Computed values

At the HSE06 hybrid DFT level, ordered Hf0.25Ti0.75O2 in No. 12 (+3% equibiaxial strain in (100)) shows a calculated smallest valence-to-conduction band gap at the same k-point of 3.441 eV.